In2GaNpCl6 in R3, No. 146 | r2SCAN+U | cell volume per atom 33 Å^3/atom
LaY2S3 in P-3m1, No. 164 | r2SCAN | L* value 82 | CIELAB red-green coordinate a* 1 | b* 33 | colour coordinate C* (CIELAB) 33
Ag2Rh3O8 in C2/m, No. 12 | r2SCAN | total magnetic moment per atom 0.0 μ_B/atom
Fe2PtAu in Pmmm, No. 47 | r2SCAN | reflectivity at 450 nm 53 % | reflectivity at 550 nm 60 % | reflectivity at 633 nm 61 % | reflectivity at 650 nm 61 %
NaYTe4O10 in P42/nbc | r2SCAN | heat of formation -1.7 eV/atom
MgAlCrS4 in Imma, No. 74 | r2SCAN | mean Mg Bader volume 5.3 Å3 | mean Al Bader volume 5.5 Å3 | mean Cr Bader volume 9.9 Å3 | mean S Bader volume 27.3 Å3
P2S3 in P21/c, No. 14 | r2SCAN+rVV10 shifted to the HSE06 gap | E_onset (direct absorption, α = 1/μm) 3.23 eV | calculated excess of the optical onset over the energy gap 0.09 eV | E_onset (direct absorption, α = 10/μm) 3.43 eV | α at 589 nm (direct transitions only) 0.00 per μm | ideal solar cell efficiency η (thickness L = 0.5 μm, direct absorption) 2.6 %
CsNaHgSe2 in Cmme | r2SCAN+rVV10 | calculated min. direct gap 2.41 eV | calculated Eg^SOC 2.26 eV
LiMnPO4 in Pnma | r2SCAN+U | average net Bader charge per Li atom 0.91 e | average net Bader charge per Mn atom 1.60 e | average net Bader charge per P atom 3.86 e | average net Bader charge per O atom -1.59 e
Ba2PuZrO6 in Fm-3m, No. 225 | r2SCAN+U | electric field gradient Vzz at Ba 0.48 ×10²¹ V/m² | barium electric field gradient (EFG) asymmetry parameter 0.00 | magnitude of the Ba quadrupole coupling constant 2.75 MHz | highest-frequency Ba NQR line 1.37 MHz | electric field gradient Vzz at Zr 1.21 ×10²¹ V/m² | zirconium electric field gradient (EFG) asymmetry parameter 0.00
YSiF7 in P21/c, No. 14 | r2SCAN | elastic modulus c46 -21.2 GPa
C9H16N3O2P in P21, No. 4 | r2SCAN+rVV10 | bulk-to-shear modulus ratio 2.14 | longitudinal sound velocity 3.89 km s⁻¹ | transverse sound velocity 2.09 km s⁻¹ | mean acoustic wave velocity 2.33 km s⁻¹ | Debye temperature (ΘD) 344 K | κph,min 1.1 W/m·K
CaMg2Cu3 in P63/mmc | r2SCAN | DOS at the Fermi level 0.38 per eV per atom
Li2NbVOs2Ge2 in P-4m2, No. 115 | r2SCAN shifted to the HSE06 gap | calculated excess of the optical onset over the energy gap 0.81 eV | E_onset (direct absorption, α = 10/μm) 1.58 eV | α at 589 nm (direct transitions only) 72 per μm | ideal solar cell efficiency η (thickness L = 0.5 μm, direct absorption) 10.7 %
PbCu2(SeO3)3 in P-1 | r2SCAN+U | heat of formation -1.0 eV/atom
V2CSe2 in R-3m, No. 166 | HSE06 | calculated band gap Eg 0.0 eV
C10H8F3LiN4O in P-1, No. 2 | r2SCAN+rVV10 | mean Li Bader volume 3.2 Å3 | mean C Bader volume 8.1 Å3 | mean O Bader volume 13.0 Å3 | mean N Bader volume 18.8 Å3 | mean H Bader volume 6.8 Å3 | mean F Bader volume 14.7 Å3
CaMoF6 in R-3 | r2SCAN+U shifted to the HSE06 gap | calculated excess of the optical onset over the energy gap 0.13 eV | E_onset (direct absorption, α = 10/μm) 5.77 eV | α at 589 nm (direct transitions only) 0.00 per μm | ideal solar cell efficiency η (thickness L = 0.5 μm, direct absorption) 1.9 %
ordered LiTa0.5Nb0.5S2 in P-6m2, No. 187 | r2SCAN | electric field gradient Vzz at Li -0.052 ×10²¹ V/m² | lithium electric field gradient (EFG) asymmetry parameter 0.00 | magnitude of the Li quadrupole coupling constant 0.051 MHz | highest-frequency Li NQR line 0.025 MHz | electric field gradient Vzz at Ta -6.75 ×10²¹ V/m² | tantalum electric field gradient (EFG) asymmetry parameter 0.00
VMn4Ga in C2/m | r2SCAN | plasma energy 3.22 eV | vF,rms 3.48 ×10⁵ m/s | ρ0λ product 17.9 ×10⁻¹⁶ Ω m² | plasma frequency along the direction where it is lowest 2.19 eV | max. plasma freq. 3.76 eV | ρλ product along the best axis 14.5 ×10⁻¹⁶ Ω m²
La2ZrPt3Ge4 in P-4m2 | r2SCAN | ρλ figure of merit along the worst transport axis 119 ×10⁻¹⁶ Ω m²
CIF3 in Cmce, No. 64 | r2SCAN+rVV10 shifted to the HSE06 gap | E_onset (direct absorption, α = 1/μm) 4.99 eV | calculated excess of the optical onset over the energy gap 0.39 eV | E_onset (direct absorption, α = 10/μm) 5.08 eV | α at 589 nm (direct transitions only) 0.00 per μm | ideal solar cell efficiency η (thickness L = 0.5 μm, direct absorption) 0.0 %
CrMnIr6 in P4/mmm, No. 123 | r2SCAN | Im ε_inter at ħω = 0.5 eV 125 | Im ε_inter at ħω = 0.75 eV 72 | Im ε_inter at ħω = 1 eV 55 | Im ε_inter at ħω = 1.25 eV 52 | Im ε_inter at ħω = 1.5 eV 36 | Im ε_inter at ħω = 2 eV 43
AgPaVS4 in Imma | r2SCAN | cell volume per atom 22 Å^3/atom